First-principles data

Crystal  Space group  System  Theory  Mean distance to the nearest neighbour [Å]  Shortest distance from Ge to its first shell of neighbours [Å]  Longest distance from Ge to its first shell of neighbours [Å]
SrNiMnGe2  I-4m2  -1.5% biaxial strain in the (110) plane, other dimensions held  GGA-PBEsol  2.547  2.387  2.387